First-principles data

ordered BeSe0.5S0.5 (space group Imma) by HSE06+D3 -> density 3.067 g/cm³, mean distance to the nearest neighbour 2.141 Å, lattice constant a 4.973 Å, lattice constant b 4.993 Å, lattice constant c 11.26 Å, mean distance from Se to its 4 nearest neighbours 2.242 Å
Cd2Be3S2Te3 (space group R3m) by r2SCAN+rVV10 -> mean electron mass 0.24 electron masses
BaMnSO (space group P21/m) by r2SCAN+rVV10 -> largest spin moment on one atom 3.912 μB
Be2CuInS4 (space group I-42m) by PET-MAD-S 1.6 (machine-learned potential) -> volume 18 Å³ per atom
Ag5In (space group P-62m) by r²SCAN (remark: without LO-TO splitting) -> top optical phonon 159 cm⁻¹
Sc2SeP (space group R3m) by GGA-PBEsol -> lowest optical phonon at the zone centre (negative if imaginary) 157.7 cm⁻¹, resistivity from phonons at 300 K (in the basal plane) 21.05 μΩ cm, resistivity from phonons at 300 K (along c) 144.0 μΩ cm, electron-phonon coupling constant λ 0.252, electrons' mean free path at 300 K 6.278 nm
Ag2GeTe2S (space group Cmc21) by HSE -> energy of formation -0.2 eV per atom
ordered Ga0.25Al0.75Sb0.25As0.75 (space group R3m) by GGA-PBEsol -> lowest optical phonon at the zone centre (negative if imaginary) 43.11 cm⁻¹
Nb3Si5As (space group C2) by LDA -> density of states within about 0.2 eV of the Fermi level 0.318 states/eV per atom
Rb4AuI3 (space group Cmmm) by r²SCAN -> density 3.918 g/cm³, mean distance to the nearest neighbour 3.620 Å, lattice constant a 10.33 Å, lattice constant b 14.61 Å, lattice constant c 5.164 Å, mean distance from the I site to its 6 nearest neighbours 3.674 Å
trigonal K2SiH6 by r2SCAN+D3(BJ) -> hole mass (harmonic mean over directions) 0.942 m_e
ordered Ba0.75Ca0.25Te (space group Cmmm), (001) in-plane biaxial strain of -1% by mBEEF -> calculated smallest direct gap 2.237 eV